Relaxed structures from a DFT study of Be on Si's site at the perfect 60° dislocation in Si (Fd-3m)

They can include metastable forms and reference structures, such as a clean host or a free molecule. Learned potentials proposed many of the starting structures, and made any amorphous part.

The defect in the dipole's cell (BeSi575), relaxed in r2SCAN:
576
Lattice="18.2425 -18.9558 -1.0481 21.6862 18.9558 0.6063 0 0 15.3992" pbc="T T T"
Si 23.833 -0.412 -0.182
Si 25.981 0.423 -0.191
Si 17.627 -2.759 -0.065
Si 19.817 -16.202 0.007
Si 22.102 -15.401 0.02
Si 20.054 -6.718 0.048
Si 22.267 -5.922 0.048
Si 15.475 -3.595 0.002
Si 22.116 -3.554 -0.036
Si 24.332 -2.75 -0.017
Si 15.471 -15.436 0.059
Si 15.634 -13.085 0.133
Si 22.272 -13.033 0.07
Si 17.839 -12.251 0.086
Si 24.544 -12.266 0.111
Si 17.891 -9.89 0.105
Si 24.599 -9.872 0.108
Si 20.102 -9.084 0.08
Si 13.499 -6.834 0.143
Si 26.89 -6.633 0.122
Si 15.642 -5.949 0.082
Be 29.092 -3.299 0.136
Si 11.298 -3.175 0.139
Si 13.538 -9.153 0.172
Si 26.848 -9.056 0.167
Si 29.098 -5.633 0.187
Si 11.338 -9.887 0.342
Si 10.892 -0.926 0.328
Si 31.43 -2.647 0.365
Si 32.243 -0.384 0.448
Si 9.128 -6.141 0.479
Si 38.792 -0.426 0.511
Si 34.491 0.393 0.516
Si 6.913 -6.786 0.605
Si 9.144 -3.856 0.59
Si 34.942 2.723 0.725
Si 4.993 -2.744 0.756
Si 30.788 3.829 0.888
Si 33.019 6.763 0.876
Si 5.435 -0.408 0.967
Si 7.709 0.315 1.037
Si 1.14 0.41 0.971
Si 30.805 6.113 1.003
Si 8.399 2.625 1.132
Si 28.596 9.864 1.14
Si 29.034 0.881 1.154
Si 28.639 3.131 1.341
Si 10.841 3.297 1.341
Si 10.839 5.75 1.296
Si 26.439 6.81 1.338
Si 13.079 9.067 1.315
Si 26.397 9.13 1.309
Si 24.301 13.067 1.348
Si 17.673 5.914 1.435
Si 24.294 5.929 1.4
Si 13.092 6.642 1.361
Si 19.886 6.709 1.434
Si 19.832 9.074 1.402
Si 15.336 9.869 1.375
Si 22.044 9.877 1.377
Si 22.094 12.239 1.396
Si 15.377 12.266 1.372
Si 17.655 13.022 1.412
Si 24.461 15.42 1.42
Si 15.622 2.728 1.497
Si 22.313 2.741 1.548
Si 17.833 3.547 1.518
Si 24.468 3.576 1.48
Si 17.827 15.393 1.462
Si 20.113 16.186 1.473
Si 13.975 -0.453 1.672
Si 20.542 -0.412 1.727
Si 16.116 0.391 1.662
Si 22.724 0.398 1.732
Si 27.182 -0.353 1.759
Si 18.749 -15.401 1.942
Si 18.757 -3.564 1.877
Si 25.582 -3.479 1.945
Si 14.375 -2.803 1.921
Si 20.945 -2.762 1.866
Si 27.842 -2.658 1.878
Si 16.513 -16.242 1.966
Si 18.927 -13.04 2.001
Si 21.165 -12.236 1.995
Si 21.223 -9.866 2.005
Si 16.794 -9.098 2.034
Si 23.46 -9.074 2.02
Si 16.739 -6.742 2.009
Si 23.434 -6.692 1.983
Si 18.925 -5.927 1.964
Si 25.667 -5.871 2.008
Si 12.362 -3.906 2.045
Si 14.571 -12.265 2.064
Si 14.61 -9.927 2.094
Si 27.976 -9.912 2.106
Si 30.208 -6.609 2.095
Si 12.435 -6.188 2.119
Si 32.501 -5.866 2.24
Si 32.636 -3.474 2.245
Si 31.173 0.688 2.247
Si 10.235 -9.165 2.304
Si 10.229 -6.865 2.366
Si 34.979 -2.77 2.351
Si 35.498 -0.437 2.434
Si 8.127 -2.948 2.548
Si 37.763 0.376 2.454
Si 5.865 -5.964 2.551
Si 5.941 -3.637 2.651
Si 33.944 3.607 2.662
Si 10.846 -0.893 2.773
Si 31.743 2.914 2.755
Si 34.051 5.936 2.774
Si 2.189 -0.396 2.897
Si 4.476 0.408 2.934
Si 8.568 -0.665 2.957
Si 4.951 2.745 2.993
Si 29.714 6.822 2.975
Si 29.696 9.124 3.038
Si 7.297 3.471 3.059
Si 7.42 5.862 3.092
Si 27.548 6.037 3.246
Si 9.708 6.609 3.197
Si 11.964 9.919 3.224
Si 25.308 9.932 3.227
Si 12.148 2.629 3.322
Si 14.282 5.88 3.307
Si 16.518 6.695 3.347
Si 23.19 6.724 3.322
Si 16.475 9.076 3.308
Si 23.134 9.081 3.297
Si 18.715 9.861 3.326
Si 18.767 12.231 3.334
Si 25.345 12.259 3.261
Si 21.009 13.029 3.33
Si 25.558 2.784 3.427
Si 14.396 3.498 3.385
Si 27.649 3.712 3.368
Si 21.004 5.914 3.367
Si 21.191 15.391 3.389
Si 23.434 16.22 3.371
Si 12.69 0.311 3.501
Si 18.993 2.748 3.465
Si 21.181 3.554 3.451
Si 17.221 -0.42 3.629
Si 19.388 0.399 3.623
Si 23.93 -0.396 3.682
Si 26.101 0.478 3.669
Si 15.485 -3.599 3.847
Si 22.111 -3.55 3.815
Si 17.635 -2.765 3.791
Si 24.33 -2.748 3.823
Si 19.817 -16.197 3.858
Si 15.454 -15.438 3.896
Si 22.099 -15.393 3.869
Si 22.271 -13.026 3.919
Si 17.836 -12.254 3.933
Si 20.101 -9.084 3.927
Si 20.054 -6.716 3.894
Si 15.641 -5.955 3.938
Si 22.269 -5.92 3.892
Si 29.054 -3.302 3.937
Si 11.22 -2.994 3.852
Si 15.626 -13.082 3.971
Si 24.544 -12.261 3.957
Si 17.889 -9.891 3.953
Si 24.596 -9.868 3.954
Si 26.851 -9.066 4.012
Si 13.512 -6.873 4.047
Si 26.845 -6.641 3.96
Si 29.098 -5.753 4.013
Si 13.542 -9.185 4.051
Si 11.335 -9.91 4.198
Si 31.494 -2.659 4.17
Si 32.05 -0.322 4.199
Si 9.137 -6.096 4.317
Si 34.393 0.397 4.321
Si 6.923 -6.759 4.446
Si 9.137 -3.798 4.414
Si 38.805 -0.431 4.366
Si 5.018 -2.745 4.622
Si 34.913 2.723 4.556
Si 33.01 6.738 4.734
Si 1.131 0.416 4.816
Si 30.799 3.773 4.76
Si 5.535 -0.42 4.857
Si 30.797 6.07 4.865
Si 7.879 0.294 4.974
Si 8.432 2.63 4.993
Si 28.599 9.888 4.984
Si 10.846 5.754 5.149
Si 26.425 6.852 5.133
Si 26.393 9.164 5.13
Si 10.856 3.304 5.2
Si 24.294 5.939 5.246
Si 13.097 6.641 5.213
Si 13.083 9.064 5.162
Si 15.339 9.866 5.225
Si 22.045 9.877 5.228
Si 22.096 12.24 5.248
Si 15.381 12.261 5.214
Si 24.307 13.063 5.209
Si 15.61 2.728 5.344
Si 28.716 2.969 5.328
Si 24.454 3.584 5.335
Si 17.669 5.911 5.286
Si 19.885 6.706 5.287
Si 19.832 9.073 5.253
Si 17.659 13.016 5.262
Si 17.838 15.384 5.312
Si 24.476 15.419 5.283
Si 20.118 16.182 5.325
Si 22.303 2.748 5.392
Si 17.828 3.542 5.369
Si 13.842 -0.498 5.495
Si 16.011 0.379 5.497
Si 22.719 0.404 5.548
Si 20.551 -0.413 5.558
Si 18.758 -3.568 5.731
Si 20.943 -2.762 5.717
Si 27.241 -0.334 5.672
Si 16.498 -16.237 5.809
Si 18.741 -15.404 5.791
Si 21.163 -12.239 5.846
Si 23.421 -6.699 5.834
Si 18.932 -5.929 5.815
Si 12.288 -3.738 5.807
Si 25.545 -3.504 5.789
Si 14.376 -2.807 5.758
Si 27.802 -2.65 5.844
Si 18.922 -13.042 5.851
Si 14.588 -12.279 5.92
Si 21.218 -9.869 5.855
Si 16.8 -9.096 5.885
Si 23.458 -9.081 5.871
Si 16.747 -6.74 5.859
Si 12.387 -6.063 5.935
Si 25.658 -5.888 5.869
Si 14.627 -9.952 5.954
Si 27.974 -9.909 5.958
Si 30.22 -6.606 5.974
Si 10.238 -9.147 6.144
Si 32.512 -5.87 6.086
Si 32.628 -3.478 6.114
Si 10.221 -6.845 6.205
Si 34.979 -2.762 6.186
Si 35.455 -0.424 6.246
Si 31.366 0.639 6.218
Si 37.743 0.38 6.284
Si 5.883 -5.959 6.407
Si 8.189 -2.948 6.422
Si 29.086 0.868 6.408
Si 5.986 -3.629 6.514
Si 33.988 3.616 6.526
Si 31.803 2.922 6.631
Si 34.068 5.942 6.63
Si 2.17 -0.393 6.729
Si 4.438 0.419 6.745
Si 4.95 2.751 6.835
Si 29.706 6.842 6.815
Si 8.769 -0.722 6.915
Si 7.297 3.485 6.899
Si 7.418 5.872 6.937
Si 29.699 9.142 6.878
Si 9.708 6.613 7.045
Si 27.577 3.883 7.135
Si 27.5 6.165 7.062
Si 23.139 9.084 7.147
Si 11.963 9.914 7.069
Si 25.325 9.909 7.087
Si 25.362 12.247 7.116
Si 12.151 2.598 7.181
Si 14.394 3.487 7.24
Si 14.28 5.872 7.16
Si 21.012 5.914 7.218
Si 16.514 6.69 7.198
Si 23.198 6.729 7.173
Si 16.474 9.071 7.159
Si 18.713 9.857 7.177
Si 18.765 12.227 7.186
Si 21.006 13.025 7.18
Si 21.186 15.387 7.24
Si 23.422 16.224 7.215
Si 18.995 2.748 7.315
Si 25.561 2.781 7.262
Si 21.184 3.552 7.306
Si 17.219 -0.416 7.444
Si 12.752 0.284 7.424
Si 23.822 -0.407 7.517
Si 19.398 0.399 7.454
Si 25.966 0.431 7.507
Si 17.624 -2.76 7.635
Si 19.817 -16.201 7.707
Si 22.103 -15.4 7.719
Si 20.051 -6.719 7.748
Si 22.265 -5.924 7.747
Si 15.472 -3.595 7.702
Si 22.108 -3.557 7.663
Si 24.321 -2.744 7.682
Si 15.469 -15.438 7.759
Si 15.631 -13.086 7.833
Si 22.272 -13.031 7.77
Si 17.838 -12.252 7.785
Si 24.547 -12.266 7.81
Si 17.89 -9.891 7.804
Si 24.595 -9.87 7.807
Si 20.101 -9.085 7.779
Si 13.498 -6.833 7.843
Si 26.843 -6.642 7.821
Si 15.641 -5.949 7.782
Si 29.086 -3.303 7.839
Si 11.298 -3.175 7.839
Si 13.538 -9.153 7.872
Si 26.852 -9.069 7.867
Si 29.099 -5.756 7.886
Si 11.338 -9.886 8.042
Si 10.892 -0.926 8.027
Si 31.534 -2.646 8.051
Si 32.221 -0.335 8.145
Si 9.128 -6.141 8.179
Si 38.791 -0.426 8.211
Si 34.495 0.387 8.215
Si 6.913 -6.786 8.305
Si 9.145 -3.856 8.29
Si 34.936 2.724 8.424
Si 4.996 -2.744 8.455
Si 30.789 3.832 8.589
Si 33.02 6.764 8.576
Si 5.436 -0.408 8.667
Si 7.71 0.315 8.736
Si 1.141 0.411 8.671
Si 30.805 6.117 8.703
Si 8.399 2.625 8.832
Si 28.596 9.864 8.839
Si 29.04 0.901 8.855
Si 28.636 3.15 9.044
Si 10.842 3.296 9.041
Si 10.839 5.75 8.996
Si 26.438 6.813 9.039
Si 13.081 9.067 9.016
Si 26.396 9.132 9.01
Si 24.302 13.067 9.048
Si 17.673 5.914 9.135
Si 24.293 5.932 9.099
Si 13.093 6.64 9.061
Si 19.887 6.708 9.134
Si 19.832 9.074 9.102
Si 15.339 9.865 9.075
Si 22.045 9.877 9.077
Si 22.094 12.238 9.096
Si 15.381 12.261 9.073
Si 17.658 13.02 9.112
Si 24.464 15.42 9.12
Si 15.622 2.726 9.197
Si 22.312 2.742 9.247
Si 17.832 3.547 9.218
Si 24.466 3.58 9.18
Si 17.826 15.39 9.163
Si 20.114 16.185 9.174
Si 13.975 -0.453 9.372
Si 20.538 -0.412 9.425
Si 16.116 0.39 9.362
Si 22.72 0.399 9.436
Si 27.177 -0.306 9.461
Si 18.748 -15.401 9.642
Si 18.753 -3.565 9.575
Si 25.546 -3.494 9.645
Si 14.374 -2.803 9.621
Si 20.94 -2.761 9.565
Si 16.511 -16.241 9.666
Si 18.927 -13.04 9.701
Si 21.165 -12.236 9.695
Si 21.221 -9.867 9.705
Si 16.794 -9.098 9.734
Si 23.459 -9.076 9.723
Si 16.738 -6.743 9.709
Si 23.425 -6.695 9.685
Si 18.924 -5.927 9.665
Si 25.661 -5.88 9.728
Si 12.361 -3.906 9.745
Si 27.795 -2.617 9.712
Si 14.57 -12.266 9.764
Si 14.61 -9.928 9.794
Si 27.973 -9.914 9.814
Si 30.219 -6.61 9.848
Si 12.435 -6.188 9.819
Si 32.513 -5.879 9.949
Si 10.235 -9.165 10.004
Si 32.625 -3.492 9.998
Si 34.978 -2.768 10.049
Si 31.164 0.696 9.972
Si 10.229 -6.865 10.066
Si 35.493 -0.435 10.14
Si 8.128 -2.948 10.248
Si 37.762 0.375 10.153
Si 5.865 -5.964 10.251
Si 5.942 -3.637 10.351
Si 33.946 3.607 10.365
Si 10.847 -0.894 10.473
Si 31.743 2.923 10.459
Si 34.051 5.937 10.474
Si 2.19 -0.396 10.597
Si 4.477 0.408 10.634
Si 8.569 -0.665 10.657
Si 4.951 2.746 10.693
Si 29.714 6.822 10.677
Si 29.696 9.124 10.738
Si 7.298 3.47 10.758
Si 7.419 5.862 10.793
Si 27.548 6.038 10.947
Si 9.708 6.606 10.898
Si 11.962 9.91 10.924
Si 25.308 9.932 10.927
Si 12.148 2.628 11.022
Si 14.283 5.878 11.006
Si 16.518 6.694 11.047
Si 23.191 6.724 11.023
Si 16.475 9.076 11.012
Si 23.134 9.08 10.997
Si 18.716 9.86 11.026
Si 18.767 12.23 11.037
Si 25.345 12.26 10.961
Si 21.01 13.028 11.03
Si 25.558 2.785 11.123
Si 14.397 3.496 11.084
Si 27.65 3.714 11.077
Si 21.005 5.914 11.067
Si 21.193 15.391 11.088
Si 23.436 16.22 11.07
Si 12.691 0.31 11.201
Si 18.994 2.747 11.165
Si 21.182 3.554 11.153
Si 17.222 -0.421 11.329
Si 19.389 0.399 11.324
Si 23.928 -0.396 11.381
Si 26.098 0.483 11.397
Si 15.485 -3.599 11.547
Si 22.109 -3.55 11.509
Si 17.635 -2.765 11.491
Si 24.326 -2.746 11.545
Si 19.817 -16.197 11.558
Si 15.454 -15.438 11.597
Si 22.099 -15.393 11.568
Si 22.271 -13.026 11.619
Si 17.836 -12.254 11.633
Si 20.101 -9.084 11.628
Si 20.054 -6.716 11.595
Si 15.641 -5.955 11.638
Si 22.269 -5.92 11.599
Si 11.22 -2.994 11.553
Si 15.626 -13.082 11.671
Si 24.544 -12.261 11.658
Si 17.889 -9.891 11.653
Si 24.595 -9.868 11.658
Si 26.851 -9.066 11.72
Si 13.512 -6.874 11.747
Si 26.843 -6.64 11.68
Si 29.041 -3.296 11.724
Si 13.541 -9.185 11.751
Si 29.093 -5.75 11.753
Si 11.335 -9.911 11.897
Si 31.488 -2.658 11.913
Si 32.048 -0.322 11.919
Si 9.137 -6.095 12.017
Si 34.392 0.397 12.029
Si 6.923 -6.759 12.146
Si 9.137 -3.797 12.115
Si 38.804 -0.431 12.065
Si 5.018 -2.746 12.321
Si 34.912 2.723 12.26
Si 33.009 6.737 12.434
Si 1.13 0.416 12.514
Si 30.796 3.77 12.467
Si 5.535 -0.42 12.557
Si 30.796 6.067 12.566
Si 7.879 0.294 12.673
Si 8.432 2.63 12.693
Si 28.599 9.888 12.684
Si 26.426 6.852 12.835
Si 26.393 9.163 12.831
Si 10.856 3.304 12.9
Si 10.846 5.753 12.851
Si 24.295 5.935 12.945
Si 13.098 6.64 12.91
Si 13.083 9.063 12.87
Si 15.338 9.867 12.928
Si 22.046 9.876 12.928
Si 22.096 12.24 12.948
Si 15.38 12.262 12.936
Si 24.307 13.063 12.909
Si 15.611 2.727 13.044
Si 28.716 2.951 13.03
Si 24.459 3.58 13.038
Si 17.67 5.91 12.987
Si 19.885 6.705 12.987
Si 19.832 9.073 12.954
Si 17.658 13.017 12.963
Si 17.836 15.384 13.016
Si 24.476 15.419 12.983
Si 20.117 16.182 13.02
Si 22.306 2.746 13.091
Si 17.829 3.541 13.069
Si 13.843 -0.498 13.196
Si 16.012 0.379 13.197
Si 20.554 -0.413 13.258
Si 22.724 0.403 13.254
Si 18.761 -3.567 13.43
Si 20.948 -2.762 13.417
Si 27.239 -0.376 13.371
Si 16.499 -16.238 13.509
Si 18.741 -15.404 13.49
Si 21.163 -12.239 13.546
Si 23.43 -6.696 13.537
Si 18.933 -5.928 13.516
Si 12.289 -3.738 13.507
Si 25.571 -3.487 13.486
Si 14.377 -2.807 13.458
Si 18.923 -13.042 13.551
Si 14.588 -12.279 13.62
Si 21.22 -9.868 13.555
Si 16.8 -9.096 13.585
Si 23.458 -9.078 13.574
Si 16.748 -6.739 13.559
Si 12.387 -6.063 13.635
Si 25.663 -5.876 13.59
Si 14.628 -9.952 13.654
Si 27.976 -9.909 13.665
Si 30.204 -6.605 13.727
Si 27.82 -2.663 13.67
Si 10.238 -9.147 13.844
Si 32.497 -5.855 13.796
Si 10.221 -6.845 13.905
Si 32.623 -3.459 13.872
Si 34.972 -2.765 13.885
Si 31.365 0.627 13.944
Si 35.458 -0.427 13.952
Si 37.742 0.379 13.983
Si 5.882 -5.959 14.107
Si 8.188 -2.948 14.122
Si 29.079 0.844 14.105
Si 5.985 -3.628 14.214
Si 33.986 3.615 14.229
Si 31.802 2.912 14.334
Si 34.068 5.941 14.33
Si 2.169 -0.393 14.428
Si 4.437 0.419 14.444
Si 4.949 2.751 14.535
Si 29.706 6.841 14.515
Si 8.768 -0.722 14.614
Si 7.297 3.485 14.599
Si 7.418 5.871 14.638
Si 29.699 9.141 14.577
Si 9.707 6.614 14.746
Si 27.58 3.876 14.834
Si 27.501 6.158 14.762
Si 23.139 9.082 14.847
Si 11.964 9.921 14.768
Si 25.325 9.908 14.787
Si 25.362 12.247 14.816
Si 12.151 2.598 14.881
Si 14.393 3.488 14.938
Si 14.279 5.872 14.859
Si 21.012 5.913 14.917
Si 16.514 6.69 14.897
Si 23.199 6.727 14.873
Si 16.473 9.071 14.861
Si 18.712 9.858 14.876
Si 18.764 12.228 14.887
Si 21.005 13.026 14.879
Si 21.183 15.388 14.938
Si 23.42 16.224 14.913
Si 18.997 2.747 15.015
Si 25.564 2.771 14.964
Si 21.186 3.551 15.005
Si 17.221 -0.416 15.145
Si 12.753 0.284 15.124
Si 19.401 0.398 15.154
